Formula, Symmetry, Case, Theory, Remark, Result, expt.
BaVO3, P63/mmc, -, r2SCAN meta-GGA, the magnetic order is undecided, net magnetization 0.0 Bohr magnetons per atom, -
TcMn2Os, P4/mmm, -, r2SCAN meta-GGA, -, formation enthalpy 0.0 eV atom⁻¹, -
La3Rh2Ge4, C2/m, -, r2SCAN meta-GGA, -, net magnetization 0.0 Bohr magnetons per atom, -
FeAl2Ge, Pna21, -, r2SCAN meta-GGA, -, maximum local moment m_max 1.37 Bohr magnetons; magnetisation μ0M 0.00 T; magnitude of the spin polarisation P at the Fermi energy 0.00 %; magnetic energy difference ΔE = E_other − EFM (lowest-energy other order) -27.1 meV per magnetic atom, -
ErNi2ScO5, P21/c, -, r²SCAN+U, -, volume per atom 11 Å3/atom, -
WMo3N6, Cmcm, -, r2SCAN meta-GGA, -, formation enthalpy -0.5 eV atom⁻¹, -
Co6IrPd, Fm-3m, -, r2SCAN meta-GGA, -, volume per atom 12 Å3/atom, -
post-perovskite MgGeO3, -, -, DD-RSH-CAM with spin-orbit coupling, -, calculated DD-RSH-CAM Eg(min. direct) − Eg(fundamental) 0.03 eV, -
Zr2Mn3Ga, P63/mmc, -, DFT (PBEsol), -, calculated energy band gap 0.0 eV, -
Mg2Pd6Pt, P42/mnm, (100) surface plane, r2SCAN meta-GGA, -, vacuum work function 4.2 eV, -
Ag2Se, P-3m1, -, r²SCAN+D4, -, formation enthalpy -0.1 eV atom⁻¹, Ag2Se (P212121): formation enthalpy = -37.67 kJ/mol
Nb5Co4Ge, R3m, -, r2SCAN meta-GGA, -, formation enthalpy 0.0 eV atom⁻¹, -
YAl3N4, Pmc21, -, r2SCAN meta-GGA, -, net magnetization 0.0 Bohr magnetons per atom, -
Ti4Co2Pd3Sn4, P42/nmc, "double counting: fixed, bands: r2scan, kelvin: 600", r²SCAN+DMFT at 600 K with a fixed double counting, -, magnetic-ion contribution to the states at the poorer edge of the DMFT gap (0 if there is no gap or a wide band sets it) 0.00 %, -
Co3Ni, P63/mmc, -, r2SCAN meta-GGA, -, energy lowering from the most stable collinear to a spiral spin structure 0.0 meV per magnetic atom; share of the cost of twisting the spins removed by exchange frustration 5 %; deviation from collinearity of the nearest mutually rotated spins in the spin spiral 0.00 deg; spin rotation per unit length along the spiral propagation direction 0 ° per nm, -
PoTeSe, P212121, -, rev-vdW-DF2, -, formation enthalpy 0.0 eV atom⁻¹, -